TaAl3 (I4/mmm), D022 structure, under a constant hydrostatic tension of 2 GPa, in tension along [100], other stresses relaxed, stress and strain counted from the hydrostatic state by r2SCAN -> transverse strain ε⊥ orthogonal to [010] and the load under an applied tensile strain of 1% -0.1 %, transverse strain ε⊥ orthogonal to [010] and the load under an applied tensile strain of 2.5% -0.3 %, transverse strain ε⊥ orthogonal to [010] and the load under an applied tensile strain of 5% -0.4 %, transverse strain ε⊥ orthogonal to [010] and the load under an applied tensile strain of 7.5% -0.5 %, transverse strain ε⊥ orthogonal to [010] and the load under an applied tensile strain of 10% -0.5 %, transverse strain ε⊥ orthogonal to [010] and the load under an applied tensile strain of 12.5% -0.3 %
Y2O3 (Ia-3, #206), bixbyite-type structure, in tension along [100], other stresses relaxed by r2SCAN (remark: past the first instability in r2SCAN) -> transverse strain ε⊥ orthogonal to [010] and the load under an applied tensile strain of 20% -3.9 %, transverse strain ε⊥ orthogonal to [010] and the load under an applied tensile strain of 20.6% -2.9 %, transverse strain ε⊥ orthogonal to [010] and the load under an applied tensile strain of 21.2% -2.3 %, transverse strain ε⊥ orthogonal to [010] and the load under an applied tensile strain of 22.5% -0.2 %, transverse strain ε⊥ orthogonal to [010] and the load under an applied tensile strain of 23.1% 0.6 %, transverse strain ε⊥ orthogonal to [010] and the load under an applied tensile strain of 23.8% 1.4 %
CuI (F-43m, #216), in tension along [110], other stresses relaxed by r2SCAN (remark: past the first instability in r2SCAN) -> transverse strain ε⊥ orthogonal to [001] and the load under an applied tensile strain of 17.5% 2.3 %, transverse strain ε⊥ orthogonal to [001] and the load under an applied tensile strain of 20% 2.7 %, transverse strain ε⊥ orthogonal to [001] and the load under an applied tensile strain of 22.5% 3.2 %, transverse strain ε⊥ orthogonal to [001] and the load under an applied tensile strain of 25% 3.4 %
TiO2 (P42/mnm, #136), rutile-type structure, in tension along [001], other stresses relaxed by r2SCAN (remark: past the first instability in r2SCAN) -> ε_trans along [100] at ε_axial = +30% -7.2 %, ε_trans along [100] at ε_axial = +32.5% -7.4 %, ε_trans along [100] at ε_axial = +35% -7.7 %, ε_trans along [100] at ε_axial = +37.5% -7.9 %, ε_trans along [100] at ε_axial = +40% -8.0 %, ε_trans along [100] at ε_axial = +42.5% -8.2 %
Ga2O3 (R-3c, #167), corundum-type structure, in tension along [2-1-10], other stresses relaxed by r2SCAN -> ε_trans along [01-10] at ε_axial = +1% -0.4 %, ε_trans along [01-10] at ε_axial = +2.5% -0.9 %, ε_trans along [01-10] at ε_axial = +5% -1.7 %, ε_trans along [01-10] at ε_axial = +7.5% -2.3 %, ε_trans along [01-10] at ε_axial = +10% -2.8 %
NbSi2 (P6222, #180), C40 structure, in tension along [10-10], other stresses relaxed by r2SCAN -> transverse strain ε⊥ orthogonal to [-12-10] and the load under an applied tensile strain of 15% -2.2 %, transverse strain ε⊥ orthogonal to [-12-10] and the load under an applied tensile strain of 17.5% -2.8 %, transverse strain ε⊥ orthogonal to [-12-10] and the load under an applied tensile strain of 20% -3.9 %
Mo (Im-3m, #229), ordered alloy with scandium at a site fraction x = 1/16 on the molybdenum sublattice, neutral Mo15Sc cell of symmetry Pm-3m, in tension along [100], other stresses relaxed by r2SCAN -> ε_trans along [010] at ε_axial = +13.9% -3.6 %, ε_trans along [010] at ε_axial = +15% -4.0 %, ε_trans along [010] at ε_axial = +16.2% -4.4 %, ε_trans along [010] at ε_axial = +17.5% -4.8 %
Al3Nb (I4/mmm, #139), D022 structure, in tension along [001], other stresses relaxed by r2SCAN -> transverse strain ε⊥ orthogonal to [100] and the load under an applied tensile strain of 15% -1.1 %
ZnS (F-43m, #216), in tension along [110], other stresses relaxed by r2SCAN -> ε_trans along [001] at ε_axial = +30% -22.2 %, ε_trans along [001] at ε_axial = +32.5% -24.0 %
CdTe (F-43m), in tension along [221], other stresses relaxed by r2SCAN -> ε_trans along [1-10] at ε_axial = +15% 0.2 %, ε_trans along [1-10] at ε_axial = +17.5% 0.5 %, ε_trans along [1-10] at ε_axial = +20% 0.8 %, ε_trans along [1-10] at ε_axial = +22.5% 1.1 %, ε_trans along [1-10] at ε_axial = +25% 0.8 %
GeTe (R3m, #160), polar rhombohedral structure, in tension along [10-11], other stresses relaxed by r2SCAN -> ε_trans along [-12-10] at ε_axial = +1% -0.3 %, ε_trans along [-12-10] at ε_axial = +2.5% -0.8 %, ε_trans along [-12-10] at ε_axial = +5% -1.7 %, ε_trans along [-12-10] at ε_axial = +7.5% -2.6 %, ε_trans along [-12-10] at ε_axial = +10% -3.4 %, ε_trans along [-12-10] at ε_axial = +12.5% -4.0 %